DFT results

O vacancy with added S near the interface of amorphous Al2O3 on β-Ga2O3(-201), 1.1 angstroms inside the Al2O3 (amorphous) from interface 1 by DFT-HSE06 (remark: one site in one model; the passivant doesn't stay bonded at the defect; this method missed its lab check) -> isotropic part of the 33S hyperfine tensor at the atom with the largest spin, charge state +5 57.0 MHz